At the DFT-PBE level, Hg3AsS4Cl in P6_3mc, hexagonal shows a calculated minimum direct energy gap of 1.79 eV. According to HISS, La4Cu6MnS10 in P-1 (on the r2SCAN structure) has a calculated minimum direct energy gap of 2.88 eV. At the r2SCAN0 level, T′-phase CuNd2O4 (DFT+U geometry obtained with the r2SCAN functional) (remark: 4f levels left out) shows a calculated minimum direct energy gap of 4.22 eV. According to vdW-DF2, α-CoI2 in P-3m1, trigonal has a calculated minimum direct energy gap of 0.35 eV.